Q: What does r²SCAN give for a (100)-oriented surface of sodium tetrathiotantalate (Na3TaS4) (I-42m) (15.4 Å film)?
A: The surface energy is 0.41 J/m².

Q: What does HSE06 give for the Pd3Mo (11-20) surface (R-3m) (5.5 Å film)?
A: The work function is 4.64 eV.